Simulation summary

| formula | symmetry | functional | bulk modulus B [GPa] |
|---|---|---|---|
| Al8Cr2Fe2La | Fmmm, no. 69 | r2SCAN meta-GGA | 96 |
| Fe3IrO6 | Ia-3, no. 206 | r2SCAN meta-GGA | 220 |
| Cu3MnInSnO6 | C2 | r²SCAN+U | 134 |
| half-Heusler ScNiSb | F-43m | r2SCAN meta-GGA | 113 |
| Ti4Co6Rh2In3Ge | R-3m | r2SCAN meta-GGA | 166 |
| Fe4LiNa3O12 | R-3, no. 148 | r2SCAN meta-GGA | 99 |
| BCr2O10PV2 | C2, no. 5 | r2SCAN meta-GGA | 211 |
| Ca3Fe2O14Si4 | C2/c, no. 15 | r²SCAN+U | 103 |
| O3ReSr | Pnma, no. 62 | r2SCAN meta-GGA | 199 |
| Be4N3Na | Cmcm, no. 63 | r2SCAN meta-GGA | 166 |
| Mg2ZnO3 | Immm | r2SCAN meta-GGA | 175 |
| GeO12PdRu2Sm2 | P312, no. 149 | r²SCAN+rVV10 | 170 |
| SmCo2Be2 | I4/mmm | r2SCAN meta-GGA | 107 |
| Na3Fe2IrAs3 | Pmmn | r2SCAN meta-GGA | 51 |
| Nb3Tc | Fm-3m, no. 225 | r2SCAN meta-GGA | 215 |
| As2K2Ti | Ibam, no. 72 | r2SCAN meta-GGA | 24 |
| BaBiIn | P3m1, no. 156 | r²SCAN+rVV10 | 32 |
| Mn4NiO8 | C2/m, no. 12 | r²SCAN+U | 99 |
| ZrFe2Si2 | I4/mmm | r2SCAN meta-GGA | 161 |
| Fe3IrPd2 | Cmmm, no. 65 | r2SCAN meta-GGA | 192 |
| Ba3F4P2 | C2221, no. 20 | r2SCAN meta-GGA | 48 |
| Ca3GeN2Pm3Tl | R-3m, no. 166 | r²SCAN+rVV10 | 73 |
| Fe3NS2 | C2, no. 5 | r2SCAN meta-GGA | 85 |
| Be2Lu3Si3 | Cmcm, no. 63 | r2SCAN meta-GGA | 96 |